With PBE, we obtain for HfTaC2 (P4/mmm) (remark: doubtful) an alloy formation enthalpy from the Fm-3m parent compounds TaC and HfC of -21.82 meV per atom. With PBEsol, we obtain for HfTa3C4 (Pm-3m) (remark: doubtful) an alloy formation enthalpy from the Fm-3m parent compounds TaC and HfC of -24.58 meV per atom.